DFT results

r²SCAN predicts that YZrCoNiAl (space group Pmm2, No. 25) (1:1 superlattice) has a mean distance from Ni to its 10 nearest neighbours of 2.744 Å.